BeCdSiO4 (space group I-4) / PBEsol / lowest optical phonon at the zone centre (negative if imaginary) 113.9 cm⁻¹ / mean electronic relative permittivity 3.313 / long-wavelength refractive index (mean over directions) 1.820 / birefringence (extraordinary less ordinary index) -0.038
H-type lanthanum pyrosilicate, +1.6% uniaxial strain along [010], other dimensions held / PBEsol / lowest optical phonon at the zone centre (negative if imaginary) 45.48 cm⁻¹ / mean electronic relative permittivity 3.735 / long-wavelength refractive index (mean over directions) 1.933 [observed: unstrained La2Si2O7 (phase not stated): refractive index 1.762 (at 589 nm, greatest principal value)]